Computed values

Cu2HgSnTe2Se2 (space group Fmm2) by HSE06 => Cu2HgSnTe4–Cu2HgSnSe4 mixing energy (I-42m endmembers as reference) 16.34 meV per atom